Computed values

According to B2GP-PLYP-D3(BJ)//ωB97X-D3(BJ), the gas-phase dissociative ionization e⁻ + ZnEt2(OH2) → ZnEt(OH2) + C2H5⁺ + 2 e⁻ (remark: not checked against measurements) has a thermochemical threshold energy at 0 K of 10.93 eV.
According to harmonic transition-state theory on r2SCAN+rVV10//rev-vdW-DF2, the reaction Mo((CH3)3CN)2(C2H5)Cl* → Mo((CH3)3CN)2(C2H4)Cl* + H* on Mo(110) (remark: the same calculation in rev-vdW-DF2 missed its lab check on barriers) has a log10 of the backward rate constant in s⁻¹ (300 °C, per site at unit coverages) of 1.7.
At the r2SCAN+rVV10 level, an antipolar o-ZrO$_2$ (010) film (Pbca, freestanding, 6 cation layers thick) (Miller indices referred to a 10.1 × 5.3 × 5.1 Å cell, 5 H$_2$O adsorbed per 51 Å² surface cell on each side) (remark: this method missed its lab check) shows a surface energy (mean of both faces, relative to the crystal and free H2O at 0 K) of -0.3 J/m² and an energy change from the bare film (per H2O taken up, negative if favorable) of -1.437 eV.
At the transition-state theory on HSE06-D3(BJ)//r2SCAN+rVV10 level, the reaction O-HfBr3* + H2S → O-HfBr2(SH)* + HBr (co-reactant's ligand exchange; following O-H* + HfBr4 → O-HfBr3* + HBr; the grafted Hf is bonded to one O and one OH of the surface) on α-cristobalite SiO$_2$(101) with 4.9 single Si-OH groups per nm² (1.63 nm² surface cell) (remark: r2SCAN+rVV10 missed its lab check on barriers; the products lie above the transition state) shows a log10 of the rate constant of crossing the barrier in s⁻¹ (from the adsorbed state, 300 °C) of 3.8 and a log10 of the rate constant of crossing the barrier in s⁻¹ (from the adsorbed state, 400 °C) of 5.0.
According to transition-state theory on RPBE//r2SCAN+rVV10, the reaction Si (adatom) + Ga (top layer) → Si (top layer) + Ga (adatom) (an adatom's exchange into the top layer) on unpassivated clean GaN(10$\bar{1}$0) surface (1.32 nm² surface cell) (remark: not checked against measurements) has a log10 of the rate constant of crossing the barrier in s⁻¹ (700 °C) of 7.5, a log10 of the rate constant of crossing the barrier in s⁻¹ (900 °C) of 8.2 and a log10 of the rate constant of crossing the barrier in s⁻¹ (1100 °C) of 8.8.
According to r2SCAN+rVV10, an orthorhombic (Pca2_1) Hf$_{0.5}$Zr$_{0.5}$O$_2$(001) ferroelectric capacitor with Ti-terminated TiN(111) electrodes at zero bias (8 cation planes thick, ordered alloy, rock-salt TiN strained to fit the film, abrupt single-domain model, polarization counted from cubic fluorite, with 1 O added for each outermost cation at its top interface, polarized away from the top interface, planes counted from the interface that the polarization points away from) (remark: not checked against measurements; the film became distorted at an interface) has an out-of-plane polar cation-anion offset in cation plane 7 of 0.16 Å.
According to r2SCAN, an In atom (bonded to 5 O; 3.12 Å from the defect) at interstitial H (charge -1; as a hydroxyl; nearest metals Ga at 2.5 Å, In at 2.6 Å, Zn at 2.8 Å, In at 3.0 Å and In at 3.1 Å) in low-density amorphous structure of InGaZnO$_4$ at 5.24 grams per cubic centimetre (remark: not checked against measurements; a learned potential made the glass; metals trap two of the electrons, and in HSE06 such forms are almost never as stable as charge +1; without the cell's charged background, about 0.2 eV higher per unit of positive charge; with the core hole its sign may differ) has an initial-state In 1s binding-energy shift (relative to its element's mean in the defect-free film) of -0.36 eV and an initial-state In 1s binding-energy shift (relative to the same atom without the defect) of 0.21 eV.
According to RPBE//rev-vdW-DF2, Al(C2H5)2Cp adsorbed on Al-terminated γ-TiAl(110) (remark: the same calculation in rev-vdW-DF2 missed its lab check; some starts fell apart, so it may be short-lived) has a formation energy (against Al(C2H5)2Cp(g)) of 0.27 eV and a formation energy (against Al(s), CH4(g) and H2(g)) of 10.01 eV.
At the B3LYP-D4/C-PCM with no outer waters level, the aqueous species Co(C$_5$H$_7$O$_2$)(H$_2$O)$_4$²⁺ (octahedral, quintet, ligand bound by 2 carbonyl O; ligand, in any protonation state: acetylacetonate) (remark: a ligand is largely a radical, so the oxidation state is only formal) shows a highest harmonic wavenumber of 3824 cm-1.
At the r2SCAN on HSE06 geometries level, a vacancy of C next to a vacancy of C in 4H-SiC [P63mc] (4H polytype, charge +1, spin 1/2, on the hexagonal site of C and the quasi-cubic site of C, about Cs symmetry, nucleus: Si with 4 C at 1.88 to 1.90 Å, 3.05 Å from the atom with the most spin, mean of 2 alike) shows a net spin on the atom (in its Voronoi cell) of 0.015 electrons.
According to RPBE-D3//r2SCAN+rVV10, AlMe2Cl adsorbed on hydroxylated wurtzite ZnO(10-10), with 3.0 terminal OH, 3.0 bridging OH and 3.0 H2O per nm² (associative (non-dissociative) adsorption at 0.75 nm⁻²) (remark: not checked against measurements; counts from the monomer, though the vapour can be largely dimers; a bond of the surface opens) has an adsorption energy (negative if bound) of -1.78 eV.
According to HSE06 ΔSCF on r2SCAN geometries, a H$_\text{i}$ center in bixbyite O$_3$Y$_2$ (charge -1, atom: Y with 6 O at 2.24 to 2.39 Å and 1 H at 2.31 Å, 2.3 Å from the defect) (remark: such values missed their lab check, which had only other elements) has a core-level Y 3d binding-energy shift (relative to the same site in the perfect crystal) of -0.33 eV and a core-level Y 3d binding-energy shift (relative to the mean over Y's sites in the perfect crystal) of -0.36 eV.